## hexagonal Mo4B2SnGe [P-6m2, No. 187]
LDA results
volume: 13.7 Å³ per atom

## NiCu3Al2 [P-3m1]
r²SCAN results
density of states within about 0.2 eV of the Fermi level: 0.490 states/eV per atom

## hexagonal SrPt3Ga2 [P6/mmm, No. 191]
rSCAN results
volume: 18.4 Å³ per atom

## Cd3STe2 [Imm2], -2% biaxial strain in the (001) plane
AM05 results
remark: without LO-TO splitting
highest zone-center phonon: 279 cm⁻¹

## orthorhombic ZnRuGa [Pmmm, No. 47]
GGA-PBEsol results
Poisson's ratio (Hill average): 0.301
longitudinal speed of sound in a polycrystal: 5.277 km/s
transverse speed of sound in a polycrystal: 2.813 km/s
elastic Debye temperature: 367.8 K

## cubic Cu3NiAl8 [Pm-3m, No. 221], keeping the NiPt3Al8 lattice
r²SCAN results
remark: without LO-TO splitting
highest zone-center phonon: 295 cm⁻¹

## trigonal ZrHfNbN3 [P3m1, No. 156]
GGA-PBEsol results
remark: without LO-TO splitting
highest zone-center phonon: 546 cm⁻¹

## rhombohedral MgLaLuSiO6 [R3, No. 146]
HSE06+BSE results
remark: doubtful
binding energy of the lowest direct exciton: 0.902 eV
energy of the lowest bright exciton: 6.053 eV
refractive index at 589 nm with excitons: 2.064

## trigonal SrAl2C2 [P-3m1, No. 164], ε_biax = -1% in the (0001) plane
PET-OMat-S (machine-learned potential) results
mean lattice thermal conductivity at 300 K: 19.13 W/(m K)
lattice thermal conductivity across the c axis at 300 K: 23.06 W/(m K)
lattice thermal conductivity along the c axis at 300 K: 11.27 W/(m K)
mean lattice thermal conductivity at 300 K with a single isotope of each element: 19.31 W/(m K)

## cubic Pd7Au [Fm-3m, No. 225]
PET-MAD-S 1.6 (machine-learned potential) results
remark: without LO-TO splitting
highest zone-center phonon: 209 cm⁻¹

## orthorhombic CsCuSe [Cmcm, No. 63]
LDA results
bulk modulus: 20 GPa

## rhombohedral SiSb2Se4 [R-3m, No. 166]
r²SCAN+rVV10 results
density: 5.547 g/cm³
mean distance to the nearest neighbour: 2.764 Å
lattice constant a: 3.972 Å
lattice constant c: 38.61 Å
mean distance from the Se site to its first shell of neighbours: 2.842 Å